First-principles data

Crystal & Symmetry & System & Functional & Surface energy [J/m²] \\
\hline
Ta$_2$CuGa$_3$ intermetallic & P6$_3$/mmc, No. 194 & (10$\bar{1}$0) surface & PBEsol & 1.87 \\